With WC, we obtain for HfIn4O12Sn2 (P1, no. 1) (remark: doubtful: it includes the strain energy of another functional's geometry) an In4Sn3O12–In4Hf3O12 mixing energy (P1 endmembers as reference) of -3.881 meV per atom.